DFT results

compound & symmetry & system & theory & calculated band gap [eV] \\
\hline
scandium aluminate & R$\bar{3}$ & - & r2SCAN meta-GGA & 5.01 \\
CoIr$_3$Sb$_4$Te$_4$ & R3 & +2.4% biaxial strain parallel to (0001), zero out-of-plane strain & HSE03 & 0.97 \\